First-principles data

When Ga2AlP3 (Cm, No. 8) is calculated with DFT-PBE, the energy relative to the Cmc21 order with 44% unlike pairs is -0.036 meV/atom.